DFT results

- Sr(ClO$_{2}$)(IO$_{3}$) (space group Cm, No. 8): r2SCAN meta-GGA ΔH$_{f}$ -0.98 eV per atom
- CaBe$_{2}$P$_{2}$ (space group P$\bar{3}$m1, No. 164): r2SCAN+rVV10 ΔH$_{f}$ -0.87 eV per atom
- Hg2O (space group C2/c): rev-vdW-DF2 ΔH$_{f}$ -0.23 eV per atom
- YTc$_{2}$Si$_{2}$B (space group P4/mmm, No. 123): r2SCAN meta-GGA ΔH$_{f}$ -0.68 eV per atom
- CaIn$_{7}$N$_{2}$ (space group P$\bar{3}$m1, No. 164): r2SCAN+rVV10 ΔH$_{f}$ -0.27 eV per atom
- PdSbPo (space group Pca2$_{1}$, No. 29): r2SCAN+rVV10 ΔH$_{f}$ -0.30 eV per atom
- LiHfNSe (space group Pmmn): r2SCAN+rVV10 ΔH$_{f}$ -1.75 eV per atom
- PbLa$_{2}$SbTe$_{2}$ (space group P$\bar{4}$m2, No. 115): r2SCAN meta-GGA ΔH$_{f}$ -1.36 eV per atom
- KIO3 (space group P212121): r2SCAN meta-GGA ΔH$_{f}$ -0.99 eV per atom [measured: KIO3 (P1): formation enthalpy -121.69 kcal/mol, or -1.0554 eV/atom (298 K)]
- CsInS$_{2}$ (space group C2/c, No. 15): r2SCAN+rVV10 ΔH$_{f}$ -1.14 eV per atom
- TaBeAlSi (space group I$\bar{4}$m2, No. 119): r2SCAN meta-GGA ΔH$_{f}$ -0.29 eV per atom
- CaAlB$_{4}$ (space group P6/mmm, No. 191): r2SCAN meta-GGA ΔH$_{f}$ -0.20 eV per atom
- KGeSiH (space group Pmn21): r2SCAN meta-GGA ΔH$_{f}$ -0.18 eV per atom
- CuSe (space group F-43m): GGA-PBEsol ΔH$_{f}$ -0.10 eV per atom [measured: CuSe (P63/mmc): formation enthalpy -39.5 kJ/mol (298 K)]
- Li$_{2}$TiVO$_{4}$ (space group P2/m, No. 10): r2SCAN+U ΔH$_{f}$ -2.69 eV per atom
- Na$_{5}$SnSb (space group R3m, No. 160): GGA-PBE ΔH$_{f}$ -0.24 eV per atom
- TlFeS$_{2}$ (space group C2/m, No. 12): r2SCAN meta-GGA ΔH$_{f}$ -0.58 eV per atom
- Ge$_{2}$As (space group R$\bar{3}$m, No. 166): r2SCAN+rVV10 ΔH$_{f}$ 0.00 eV per atom
- Cr$_{2}$B$_{3}$ (space group Cmcm, No. 63): GGA-PBEsol ΔH$_{f}$ -0.48 eV per atom
- Ba$_{3}$GeO (space group P6$_{3}$/m, No. 176): HSE06 hybrid DFT ΔH$_{f}$ -1.35 eV per atom
- PbScInS$_{4}$ (space group Pnma, No. 62): r2SCAN+rVV10 ΔH$_{f}$ -1.28 eV per atom
- BaIn4 (space group I4/mmm): r2SCAN+rVV10 ΔH$_{f}$ -0.52 eV per atom
- Rh$_{2}$AlSi (space group Fm$\bar{3}$m, No. 225): r2SCAN meta-GGA ΔH$_{f}$ -0.84 eV per atom
- InIrSe (space group Pmn21): GGA-PBE ΔH$_{f}$ -0.22 eV per atom
- LiCeRh$_{2}$P$_{2}$ (space group P$\bar{3}$m1, No. 164): r2SCAN meta-GGA ΔH$_{f}$ -1.14 eV per atom
- wakefieldite (YVO$_{4}$): r2SCAN meta-GGA ΔH$_{f}$ -3.30 eV per atom
- Rb$_{2}$TiO$_{3}$ (space group Cmcm, No. 63): r2SCAN meta-GGA ΔH$_{f}$ -2.62 eV per atom
- CuIn$_{2}$Ge$_{2}$P$_{5}$ (space group C2, No. 5): r2SCAN meta-GGA ΔH$_{f}$ -0.21 eV per atom
- Y3CdN (space group Pm-3m): r2SCAN+rVV10 ΔH$_{f}$ -1.03 eV per atom
- SrPdN (space group P4$_{2}$/mmc, No. 131): r2SCAN meta-GGA ΔH$_{f}$ -0.60 eV per atom
- ScGeSi (space group Cmcm): GGA-PBEsol ΔH$_{f}$ -0.64 eV per atom
- LiMg$_{2}$Ni$_{2}$Sb$_{2}$ (space group R3m, No. 160): r2SCAN meta-GGA ΔH$_{f}$ -0.30 eV per atom